First-principles data

Calculations on LuScNiGa in I4/mmm with SevenNet-0 (machine-learned potential) yield a volume of 18.4 Å³ per atom.
Calculations on the point defect Y_Sc in ScSH in P-6m2 (1-in-8 replacement) with LDA yield a calculated widest gap near the Fermi level of 0.871 eV and a calculated gap between filled and empty levels of 0.871 eV.
With HSE06, we obtain for Ta2W9Mo in P-3m1 a calculated band gap of 0.00 eV.
With HSEsol, we obtain for the point defect La_Y in Y3InO in P6_3/mmc (x_La = 16.7%) a density of states within about 0.4 eV of the Fermi level of 0.690 states/eV per atom.
Calculations on the point defect v_Sb^{×} in SrPdSb in I4_1md (30-atom cell, chemical potentials of the pure elements) with PBEsol yield a defect formation energy of 2.91 eV.
With r2SCAN+rVV10, we obtain for the point defect O_i^{×} in Ag6Cu5Al in Amm2 (36-atom cell, chemical potentials of the pure elements) (remark: doubtful) a defect formation energy of -2.59 eV.
With r2SCAN, we obtain for the point defect Pt_Ru in filled skutterudite BaRu4Sb12 (1-in-8 replacement) a substitution energy of -1.52 eV.
With rMS-RPBEl, we obtain for the point defect v_K^{×} in K2NbRuO6 in Fm-3m (30-atom cell, chemical potentials of the pure elements) (remark: doubtful: it includes the strain energy of another functional's geometry) a defect formation energy of 2.97 eV.
Calculations on the point defect Li_Si in zinc blende SiGe in F-43m (1-in-27 replacement) with r2SCAN (remark: doubtful: the moment doesn't fit the electron count, so bands are partly filled on this k-mesh) yield a net spin moment of the cell of 1.25 μB and a largest spin moment on one atom of 0.100 μB.
Calculations on the point defect v_Ca^{×} (7-fold site) in Ca5InSi2 in Fmmm (32-atom cell, chemical potentials of the pure elements) with PET-OMat-S (machine-learned potential) yield a defect formation energy of 2.18 eV.
With r2SCAN, we obtain for the V2WRh(110) surface in P4/mmm (4.3 Å thick film) a surface energy of 2.59 J/m².
Calculations on ScAl2N3 in Cm with PBEsol yield a lattice constant a of 11.62 Å, a lattice constant b of 3.241 Å, a lattice constant c of 7.606 Å, a density of 3.351 g/cm³, a mean distance to the nearest neighbour of 1.917 Å and a β of the conventional cell of 102.8 °.
Calculations on W2SeTe3 in Pmc2_1 with HSE12s yield a calculated smallest direct gap of 1.216 eV.
Calculations on the Fe3CoNi(11-20) surface in R3m (7.4 Å thick film) with PBEsol (remark: not the ground state) yield a mean distance to the nearest neighbour of 2.378 Å, a distance between the film's outermost nuclei of 6.373 Å and a shortest distance between two atoms of 2.321 Å.
With HSE06, we obtain for the SrNi2Si2(101) surface in I4/mmm (3.7 Å thick film) (remark: doubtful: it includes the strain energy of another functional's geometry) a surface energy of 1.18 J/m².
With PBEsol, we obtain for Hf4NiGe in I422 an energy of formation of -0.49 eV per atom.